DFT results

Calculations on a Ga atom (bonded to 5 O; to 4 O without the defect; 3.29 Å from the defect) at an O vacancy (charge +2; the missing O was bonded to 1 In, 1 Ga and 1 Zn; nearest metals In at 2.4 Å, Zn at 2.4 Å, Ga at 3.2 Å, Ga at 3.3 Å and In at 3.4 Å) in amorphous oxide with a metal composition of In:Ga:Zn = 1:3:2 with HSE06 on r2SCAN geometries (remark: such values missed their lab check; a learned potential made the glass; includes a lasting rearrangement of the glass) yield a ⁷¹Ga quadrupole coupling C_Q (eQV_zz/h) of 12.8 MHz.

With LAK on r2SCAN geometries, we obtain for a Ga atom (bonded to 4 O; 1.83 Å from the defect) at an O vacancy holding one H (charge +1; as H on metal; the missing O was bonded to 2 Ga and 1 Zn; nearest metals Ga at 1.8 Å, Ga at 2.0 Å, Zn at 2.7 Å, Zn at 2.9 Å and Zn at 3.2 Å) in amorphous InGaZnO4 (cooled at 3 K/ps) (remark: such values missed their lab check; a learned potential made the glass) a ⁷¹Ga quadrupole coupling C_Q (eQV_zz/h) of 26.7 MHz.

Calculations on a Ga atom (bonded to 4 O; 3.37 Å from the defect) at an O vacancy holding one H (charge +1; as H on metal; the missing O was bonded to 3 Ga; nearest metals Ga at 1.8 Å, Ga at 2.0 Å, Ga at 2.9 Å, Ga at 3.0 Å and Ga at 3.4 Å) in amorphous Ga2O3 (a-Ga2O3) with LAK on r2SCAN geometries (remark: such values missed their lab check; a learned potential made the glass) yield a ⁷¹Ga quadrupole coupling C_Q (eQV_zz/h) of -16.8 MHz.

Calculations on a Ga atom (bonded to 4 O; 3.06 Å from the defect) at interstitial H (charge -1; as H on metal; nearest metals Zn at 1.7 Å, Ga at 1.7 Å, Zn at 2.8 Å, Zn at 2.9 Å and Ga at 3.1 Å) in amorphous oxide with a metal composition of In:Ga:Zn = 5:1:3 with r²SCAN (remark: such values missed their lab check; a learned potential made the glass; usually not the lowest form at this charge; includes a lasting rearrangement of the glass) yield a ⁷¹Ga quadrupole coupling C_Q (eQV_zz/h) of -10.0 MHz and an EFG asymmetry parameter η of 0.82.

Calculations on a Ga atom (bonded to 5 O at 1.84 to 2.20 Å) in amorphous oxide with a metal composition of In:Ga:Zn = 3:1:1 (quenched sample no. 2, free of defects) with r²SCAN (remark: such values missed their lab check; a learned potential made the glass) yield a ⁷¹Ga quadrupole coupling C_Q (eQV_zz/h) of 13.2 MHz and an EFG asymmetry parameter η of 0.48.

With LAK on r2SCAN geometries, we obtain for a Ga atom (bonded to 4 O and 1 H; to 5 O without the defect; 1.87 Å from the defect) at an O vacancy holding one H (charge +1; as H on metal; the missing O was bonded to 3 Ga; nearest metals Ga at 1.9 Å, Ga at 2.1 Å, Ga at 2.3 Å, In at 3.0 Å and Ga at 3.4 Å) in amorphous In-Ga oxide (In:Ga = 1:5) (remark: such values missed their lab check; a learned potential made the glass) a ⁷¹Ga quadrupole coupling C_Q (eQV_zz/h) of -28.6 MHz.

With LAK on r2SCAN geometries, we obtain for a Ga atom (bonded to 4 O at 1.83 to 1.89 Å) (the lower in coupling of 2 such) in amorphous oxide with a metal composition of In:Ga:Zn = 1:2:1 (quenched sample no. 2, free of defects) (remark: such values missed their lab check; a learned potential made the glass) a ⁷¹Ga quadrupole coupling C_Q (eQV_zz/h) of -18.0 MHz.

Calculations on a Ga atom (bonded to 5 O at 1.88 to 2.13 Å) in a-In-Ga-O (cation ratio In:Ga = 1:1) (quenched sample no. 1, free of defects) with r2SCAN with semicore states (remark: such values missed their lab check; a learned potential made the glass) yield a ⁷¹Ga quadrupole coupling C_Q (eQV_zz/h) of 13.9 MHz.